Computed values

## gaseous In(SH)2, name: bis(sulfanyl)indium
ωB97M-V//ωB97X-D3(BJ) results
energy change on structural relaxation of the cation after vertical ionization: -0.93 eV
anion relaxation energy (E_relaxed − E_neutral geometry): -0.52 eV

## H interstitial defect in a low-density amorphous InGaZnO₄ network (5.24 g cm⁻³), EF at CBM, ½H₂ as reference state, 168-atom structure no. 8
HISS results
remark: a learned potential made the glass; not checked against measurements
E_form (q = +1, most stable site): -0.75 eV
defect formation energy at the lowest-energy site (q = -1, only the hydride counted for q = -1): 0.28 eV

## V_Si near the fully strained Si₀.₅Ge₀.₅/Si(001) heterointerface, 3.4 Å into the Si from interface 1, at a site bonded to 4 Si
TASK results
remark: one site in one model; the same calculation in HSE06 missed its lab check
Hubbard U of the defect level, U_eff, with q = +1 as the middle charge state: 0.11 eV

## copper (Cu) (Fm-3m), mode I cleavage on (111), split where the atomic layer spacing is 2.06 Å
r²SCAN results
normal traction Tn at rigid opening δ = 1.4 Å: 10.4 GPa
normal traction Tn at rigid opening δ = 1.9 Å: 5.96 GPa
normal traction Tn at rigid opening δ = 2.6 Å: 2.39 GPa
normal traction Tn at rigid opening δ = 3.6 Å: 0.62 GPa

## ion-pair production in the gas phase (e + Ru(C₂H₄)(CO)₄ → CO⁺ + Ru(C₂H₄)(CO)₃⁻ + e)
B2GP-PLYP-D3(BJ)//ωB97X-D3(BJ) results
remark: not checked against measurements
minimum energy thermochemically required for the reaction at 0 K: 13.77 eV

## wurtzite GaN with Lu on 4.17% of the cation sites, stress-free, one quasi-random Ga46Lu2N48 cell, single domain
PBEsol results
remark: not checked against measurements
e33: 0.83 C/m²
e31: -0.44 C/m²
e15: -0.29 C/m²
piezoelectric modulus e31,f of a laterally clamped film: -0.67 C/m²

## amorphous Si₃N₄ with surface densities of 4.3 NH₂ and 4.3 NH per nm², reaction [CHO2]* + Hf(NMe2)4 → NMe2* + [CHO2]Hf(NMe2)3 (Hf(NMe2)4 = tetrakis(dimethylamido)hafnium) at a full inhibitor layer of HCOOH (bound by HCOOH + NH2* → CHO2* + NH3; 4.3 per nm²), in-plane cell area 1.16 nm²
r2SCAN+rVV10 results
remark: not checked against measurements; its edge-sharing tetrahedra may be unusually reactive; one patch of a glass that a learned potential made; other bonds change too; the slab has a lower form
energy of the adsorbed products relative to the separated reactants: -2.14 eV
overall energy change of reaction from isolated reactants to isolated products: -0.54 eV

## Σ67 (972)[-111] symmetric tilt grain boundary in bcc W
PBEsol + Landauer transport results
remark: the same calculation in r2SCAN missed its lab check
area-specific resistance: 1.19 fΩ m²
mean electron reflectivity: 51.8 %
area-normalized Landauer conductance: 0.4356 ×10¹⁵ S/m²

## monoclinic HfO2 (P21/c), Sn on Hf's site next to a vacancy of O, in its lowest form at each charge
r²SCAN results
remark: its two charges lie on unlike sites or axes; not checked against measurements
ε(+2/0) − Ev: 2.24 eV
pressure coefficient of ε(+2/0) − EV: -1 meV/GPa
pressure coefficient of the (+2/0) transition level relative to the conduction band, as depth below the CBM: 6 meV/GPa

## Al₃Hf₂ (Fdd2), geometry optimized at the r²SCAN level, axis convention c < a < b
r2SCAN + Boltzmann transport with a constant relaxation time results
remark: this method missed its lab check on Hall coefficients for a constant mean free path
low-field Hall coefficient R0 for H ∥ a at T = 295 K: 3.60 ×10⁻¹⁰ m³/C
ordinary Hall coefficient R0 at 295 K in a weak field parallel to b (negative for electron-like carriers): 2.95 ×10⁻¹⁰ m³/C
ordinary weak-field Hall coefficient at 295 K with the field along the c axis (negative for electron-like carriers): 4.33 ×10⁻¹⁰ m³/C
ordinary Hall effect (OHE) coefficient averaged over orientations at 295 K (weak field, negative for electrons): 3.63 ×10⁻¹⁰ m³/C

## polar orthorhombic (Pca21) ZrO₂, (011) film, equibiaxial strain +3%, single domain, long axis labelled 1, polarization axis labelled 3 with its sense taken from the fluorite parent
PBEsol results
remark: not checked against measurements
effective piezoelectric coefficient d33,f of a clamped film along the film normal: -3.79 pm/V

## the aqueous cleavage of the Si-O bond of Si(OH)3-OGa(OH)2(H2O) (a cluster model of a silicate of Ga) by HF2⁻, 3 further explicit waters, etchant at 1 mol/L, an alternative to the lowest path found, associative path
PBE0-D3(BJ)/SMD//B3LYP-D4 results
remark: this method missed its lab check; the metal has fewer neighbors than in many solids, so may react far more easily than its film; the metal may hold too few waters; forms with a further bridge, which can be much lower, were left out
Gibbs energy of activation at 25 °C taken as the largest increase from the reactants or any preceding minimum: 56.2 kJ/mol

## OH-terminated α-cristobalite SiO₂(101) with 4.9 single Si-OH groups per nm², band of the symmetric Ru-C stretch of CH bonded to two C and Ru (one mode per cell) at the reacting site after the step O-H* + Ru(EtCp)(dmpd) → O-Ru(EtCp)* + Hdmpd (dmpd = 2,4-dimethylpentadienyl), 1.6 nm² per periodic cell
PBEsol results
remark: such values missed their lab check in r2SCAN+rVV10; the product may have lower forms; less sure, as it couples to atoms that were held
harmonic frequency ω: 450 cm-1

## pair of neutral Si and Cr atoms in vacuum, spin-polarized (unrestricted), lowest state found
scalar-relativistic ωB97M-V results
remark: unlike r2SCAN's
twice the total spin projection (2S_z) at 0.3 Å: 0.00
twice the total spin projection (2S_z) at 0.8 Å: 2
twice the total spin projection (2S_z) at 1 Å: 4
twice the total spin projection (2S_z) at 1.1 Å: 2
twice the total spin projection (2S_z) at 1.2 Å: 2

## Hf_Co defect 0.1 Å beneath the Co/Si-terminated (100) surface of CoSi
BEEF-vdW on rescaled rev-vdW-DF2 geometries results
remark: the same calculation in rev-vdW-DF2 missed its lab check on pure metals
solute segregation energy (zero at the corresponding site 4.3 Å deep, negative where this site is more stable): -1.92 eV

## ferroelectric lithium tantalate, Ru-for-Ta substitution (RuTa), Δμi = 0 for all elements, relative to the elemental phases
rev-vdW-DF2 with HSE06 band edges results
remark: not checked against measurements
formation energy ΔEf with the Fermi level at the center of the bandgap: 7.62 eV
most stable charge state with the Fermi level at midgap: 0.00 e

## Al₂O₃ on In₀.₅Ga₀.₅As(001) with cation termination, O atom (bonded to 4 Al at 1.80 to 2.08 Å; 4.2 Å from the defect's centre; 4.2 Å into the amorphous Al2O3 from the interface) at an O vacancy (charge +2; 3.3 Å into the amorphous Al2O3 from the interface) in a stack
r2SCAN ΔSCF on HSE06 geometries results
remark: atoms' shifts narrowly missed their lab check; one small model of the interface; the alloy is an ordered stand-in
O 1s core-level shift relative to the same atom in the defect-free structure: 1.51 eV

## Ru(10-15) with adsorbed Si₂
optB88-vdW//rev-vdW-DF2 results
remark: the same calculation in rev-vdW-DF2 missed its lab check; an adsorbate's atoms are at most weakly bonded to each other
formation energy relative to SiH₄(g) and H₂(g): -3.98 eV

## single P_Si defect 2.7 Å beneath the Si-terminated IrSi(011) surface, b < a < c setting
RPBE on rescaled rev-vdW-DF2 geometries results
remark: the same calculation in rev-vdW-DF2 missed its lab check on pure metals
substitution energy E_sub with PH₃ gas minus 3/2 H₂ as the P reservoir and solid Si as the Si reservoir: 0.61 eV
solute segregation energy (zero at the corresponding site 4.5 Å deep, negative where this site is more stable): 0.12 eV

## the gas-phase dissociative ionization e⁻ + GaH(OMe) → GaH⁺ + OCH3 + 2 e⁻
r2SCAN-D4//ωB97X-D3(BJ) results
remark: not checked against measurements
minimum energy thermochemically required for the reaction at 0 K: 10.75 eV

## gaseous IrCp(PF3)⁻, doublet, anion of: (cyclopentadienyl)(trifluorophosphine)iridium
ωB97X-D3(BJ) results
shortest central atom–ligand distance d(Ir–C): 2.263 Å
maximum centre-to-ligand Ir–C distance: 2.324 Å
d(Ir–P): 2.066 Å
Cnt–Ir–P angle (Cnt = cyclopentadienyl centroid): 153 °

## surface-hydroxylated α-Al₂O₃(0001) with bridge-bonded OH at an areal density of 15.3 nm⁻², band of the bend of OH bonded to two Al (the higher in wavenumber of 2 such; one mode per cell) at the reacting site before the step O-H* + SiH2Cl2 → O-SiH2Cl* + HCl, 1.4 nm² per periodic cell
r2SCAN+rVV10 results
remark: not checked against measurements
out-of-plane IR intensity per cell: 1.6 km/mol

## pair of neutral Ca and As atoms in vacuum, lowest state found, E(AB) − E(A) − E(B)
scalar-relativistic ωB97M-V results
remark: not checked against measurements
interaction potential at an internuclear distance of 0.2 Å: 12007.0 eV
interaction potential at an internuclear distance of 0.25 Å: 7318.3 eV
interaction potential at an internuclear distance of 0.3 Å: 4748.0 eV
interaction potential at an internuclear distance of 0.35 Å: 3260.1 eV
interaction potential at an internuclear distance of 0.4 Å: 2342.7 eV
interaction potential at an internuclear distance of 0.45 Å: 1693.3 eV

## HCl-modified β-Ga₂O₃(010) (2.9 HCl nm⁻² adsorbed, hydroxylated starting surface with terminal/bridging OH = 5.8/5.8 nm⁻²), reaction HCl(g) → HCl(surface, split or whole), 1.37 nm² slab cell
HSE06//r2SCAN+rVV10 results
remark: not checked against measurements
integral reaction energy at this coverage, averaged from zero coverage: -1.12 eV
mean differential reaction energy over the coverage step from 1.5 per nm² to this coverage: -1.02 eV